rev-vdW-DF2 gives CHOH(ads) on Cl-precovered Mo(321) with an Cl areal density of 7.2 × 10^14 cm⁻² (surface cell area 1.11 nm²) a shortest C-Mo distance (adsorbate C, surface Mo) of 2.15 angstrom, a shortest O-Mo distance (adsorbate O, surface Mo) of 2.22 angstrom, a C–H bond distance in the adsorbate of 1.10 angstrom, a C–O bond distance in the adsorbate of 1.47 angstrom and an O–H bond distance in the adsorbate of 0.98 angstrom.